Q: What does r2SCAN+D4 give for a neutral Te-on-In antisite in Ba2InTe4 (space group P21/m) (28-atom cell, from the pure elements) (remark: doubtful: it includes the strain energy of another functional's geometry)?
A: The formation energy E_f is 2.26 eV.

Q: What does HSE give for Ir2 Ta1 Ti5 (space group No. 115)?
A: The electronic density of states near the Fermi level (within about 0.4 eV) is 0.744 states/eV per atom.

Task: estimate the HSE result for Ba2 Bi1 Ca1 O6 (space group No. 148).
Answer: electronic density of states near the Fermi level (within about 0.4 eV) 0.718 states/eV per atom

Task: estimate the r²SCAN result for an Al-on-Sn substitution (site 1 of 3) in La1 Pt1 Sn2 (space group No. 11) (1 out of 16).
Answer: electronic density of states near the Fermi level (within about 0.4 eV) 0.361 states/eV per atom

Q: What does LDA give for neutral As on the P site (site 4 of 5) in Al3 As1 In3 P5 (space group No. 25) (pure-element reservoirs, 24-atom supercell) (remark: doubtful: it includes the strain energy of another functional's geometry)?
A: The formation energy E_f is 0.08 eV.

Q: What does r²SCAN give for Ce1 Li2 N2 (10-11) (space group No. 164) (8.0 Å thick layer)?
A: The IP is 3.31 eV.

Q: What does r2SCAN+rVV10 give for a Re-on-Al substitution in Al1 Mn1 (space group No. 221) (1 out of 16) (remark: doubtful)?
A: The total spin moment ms of the cell is 52.45 μB.

Task: estimate the GGA-PBEsol result for a neutral Mg-on-Sn antisite in MgPt6Sn (space group P4/mmm) (32-atom cell).
Answer: electronic density of states near the Fermi level (within about 0.4 eV) 0.655 states/eV per atom

Q: What does GGA-PBEsol give for a neutral Y-site vacancy in Ag1 C1 Cr1 Y2 (space group No. 123) (pure-element reservoirs, 30-atom supercell)?
A: The formation energy E_f is 4.20 eV.

Task: estimate the GGA-PBEsol result for Ga2 Si2 Sr1 (11-20) (space group No. 164) (6.3 Å thick layer).
Answer: work function φ 3.87 eV

Q: What does optPBE-vdW give for Ag1 Al1 Sc1 Zn1 (1 1 0) (space group No. 216) (9.1 Å thick layer)?
A: The work function φ is 4.33 eV.

Task: estimate the r²SCAN result for a Na-on-Ga substitution in zincblende GaSb (space group No. 216) (1 out of 16).
Answer: substitution energy 1.62 eV

Q: What does optB88-vdW give for Ge1 Ir4 La2 Sn3 (space group No. 115)?
A: The electronic density of states near the Fermi level (within about 0.4 eV) is 0.571 states/eV per atom.

Task: estimate the HSE result for Cr1 Rh5 (space group No. 38).
Answer: calculated Eg 0.00 eV

Q: What does r²SCAN give for Cd1 S2 Te1 Zn2 (11-20) (space group No. 156) (10.2 Å thick layer)?
A: The γ_surf is 0.31 J/m².

Q: What does HSE12s+SOC give for In4GaP4Sb (space group Imm2)?
A: The calculated Eg (direct) is 0.637 eV.

Q: What does HSE give for Cd1 Cu1 Ga1 S3 (0 1 0) (space group No. 8) (5.7 Å thick layer)?
A: The electron affinity is 3.59 eV.

Task: estimate the HSE result for pyroxene SrCoGe2O6 (0 0 1) (7.9 Å thick layer).
Answer: avg. NN distance rNN 1.828 Å, separation of the film's two opposite outermost atomic planes 6.820 Å and shortest interatomic distance 1.694 Å

Q: What does r²SCAN give for Pt4 Ru1 W5 (space group No. 123)?
A: The a-axis length is 2.733 Å, the c-axis lattice parameter is 20.32 Å, the theoretical density is 19.71 g/cc, the avg. NN distance rNN is 2.725 Å and the shortest interatomic distance is 2.708 Å.

Q: What does r2SCAN+rVV10 give for Fe1 Ni3 (0001) (space group No. 194) (6.0 Å thick layer)?
A: The work function φ is 5.19 eV.

Q: What does WC give for Al1 Bi1 O3 (0 0 1) (space group No. 54) (4.9 Å thick layer)?
A: The IP is 4.67 eV.

Q: What does BEEF-vdW give for Ga2 Lu1 Ni2 Sc3 (space group No. 107)?
A: The electronic density of states near the Fermi level (within about 0.4 eV) is 0.637 states/eV per atom.

Task: estimate the LDA result for a sheet of GaAlS3.
Answer: electron affinity 3.96 eV

Task: estimate the HSE result for Al2 Co1 Ti1 (space group No. 123).
Answer: electronic density of states near the Fermi level (within about 0.4 eV) 0.440 states/eV per atom